{"compound": "PH₃ adsorbate on MgO(111) hydroxylated to 13.1 bridging OH per nm²", "system": "coverage 1.09 per nm², intact", "method": "HSE06-D3//r2SCAN+rVV10", "remark": "not checked against measurements", "adsorption energy, negative when adsorption is favourable [eV]": -0.29}
{"compound": "OH/H-terminated AlN(101̄0) (one OH on each surface Al, one H on each surface N)", "system": "loss peak (mostly the N-H stretch of weakly hydrogen-bonded NH bonded to three Al) in the infrared difference spectrum (after less before, reacting groups only, field normal to the surface, 20 cm-1 line width) of the step O-H* + MoO2Cl2 → O-MoO2Cl* + HCl, 0.9 nm² cell", "method": "r2SCAN+rVV10", "remark": "not checked against measurements; the product may have lower forms", "decrease in IR intensity per cell (single-line equivalent, matched by peak height) [km/mol]": 8.9}